r²SCAN run on orthorhombic Nb13Au3 (Pmmm, no. 47) finished: reflectivity (450 nm) = 63 %, reflectivity (550 nm) = 65 %, reflectivity (633 nm) = 66 %, reflectivity (650 nm) = 66 %
r²SCAN run on AuIn (Cmcm) finished: reflectivity (450 nm) = 80 %, reflectivity (550 nm) = 79 %, reflectivity (633 nm) = 78 %, reflectivity (650 nm) = 78 %
r²SCAN+rVV10 run on orthorhombic NiHfTe2 (Cmce, no. 64) finished: reflectivity (450 nm) = 34 %, reflectivity (550 nm) = 35 %, reflectivity (633 nm) = 42 %, reflectivity (650 nm) = 42 %
r²SCAN run on orthorhombic Pd3AgZn4 (Pmmm, no. 47) finished: reflectivity (450 nm) = 50 %, reflectivity (550 nm) = 63 %, reflectivity (633 nm) = 76 %, reflectivity (650 nm) = 78 %
r²SCAN run on LaZn9In2 (R-3m) finished: reflectivity (450 nm) = 75 %, reflectivity (550 nm) = 77 %, reflectivity (633 nm) = 76 %, reflectivity (650 nm) = 76 %
r²SCAN run on Hf3Cu4Sn4 (I-42m) finished: reflectivity (450 nm) = 48 %, reflectivity (550 nm) = 48 %, reflectivity (633 nm) = 53 %, reflectivity (650 nm) = 54 %
r²SCAN run on monoclinic Y6GaS5 (C2/m, no. 12) finished: reflectivity (450 nm) = 31 %, reflectivity (550 nm) = 35 %, reflectivity (633 nm) = 40 %, reflectivity (650 nm) = 41 %
r²SCAN run on tetragonal La2Pd4AgSb3 (P-4m2, no. 115) finished: reflectivity (450 nm) = 41 %, reflectivity (550 nm) = 45 %, reflectivity (633 nm) = 44 %, reflectivity (650 nm) = 44 %